DFT results

r2SCAN meta-GGA gives Au4Ge3P5 (No. 1) a B_0 of 90 GPa.
PET-MAD, on structures that it relaxed and DFT didn't gives a (0001)-oriented Li3Ni2 surface (No. 166) (remark: on (0001), with the saddle 0.35 eV below the gas) a N2 dissociation barrier starting from the gas-phase molecule, with energies and relaxed structures from a machine-learned interatomic potential of 0.00 eV.
r2SCAN meta-GGA gives RbK3Cu12Se8 (P-3m1) an atomic volume of 25.8 A^3/atom.
r2SCAN meta-GGA gives IrCu3 (No. 129) an atomic volume of 12.2 A^3/atom.
r2SCAN meta-GGA gives interstitial H in PdCd2In (P63/mmc) a binding energy of an extra hydrogen atom to the host lattice of -0.57 eV, a volume change on inserting one H atom of 4.5 Å³ and a M_tot(host cell + one H atom) − M_tot(host cell) of 0.00 Bohr magnetons.
r2SCAN meta-GGA predicts that a (101)-oriented Pt2CuIn surface (No. 123) has a γ_surf of 1.52 J/m².
r²SCAN+rVV10 predicts that Cs2Cd6Te7 (P42nm) has a calculated electronic band gap of 1.33 eV.
r2SCAN meta-GGA predicts that a neutral Ba monovacancy in BaIrZn2 (No. 63) has a M_tot(with vacancy) − M_tot(pristine) of 0.00 Bohr magnetons.
r²SCAN+rVV10 predicts that NaLi2Sr8Cu2Si4Cl5 (No. 166) has a B_0 of 35 GPa.
RPBE gives a (11-20)-oriented Ni2TiGe surface (No. 194) a RPBE adsorption energy of H of -0.70 eV, an adsorption energy of OH calculated with the RPBE functional of -1.00 eV and an E_ads(H) − E_ads(OH) (RPBE) of 0.29 eV.
r2SCAN meta-GGA gives La6Ir3O (No. 36) a magnetic moment of 0.00 μB/atom.
RPA, on RPBE's structures predicts that a (101)-oriented NiIrSi2 surface (No. 31) (sites: 1) has a RPA adsorption energy of H of -0.75 eV.